Q: What does hybrid DFT (HSE06) give for rhombohedral Mg2PBr in No. 166?
A: The computed band gap is 1.83 eV.